First-principles data

When Y$_5$Sn$_3$(10$\bar{1}$0) surface (space group No. 193) (terminated by Sn over Y) is calculated with r2SCAN, the surface relaxation Δz of the outer Sn atoms (relative to the slab center, outward positive) is -0.01 Å. When La$_2$Rh$_3$Sn$_5$(101) surface (space group No. 72) (terminated by Rh over Sn) is calculated with r2SCAN, the surface relaxation Δz of the outer Rh atoms (relative to the slab center, outward positive) is -0.70 Å. When SrMg$_4$Ag$_2$(110) surface (space group No. 136) (terminated by Ag (out of Mg$_2$Ag) over 2 Mg (out of Mg$_2$Ag) and 2 Mg) is calculated with r2SCAN, the surface relaxation Δz of the outer Ag atoms (relative to the slab center, outward positive) is -0.38 Å. When SrBiSe$_2$F(112) surface (space group No. 129) (terminated by SrSe over Bi) is calculated with r²SCAN+rVV10, the surface relaxation Δz of the outer Se atoms (relative to the slab center, outward positive) is -0.06 Å and the surface relaxation Δz of the outer Sr atoms (relative to the slab center, outward positive) is -0.40 Å.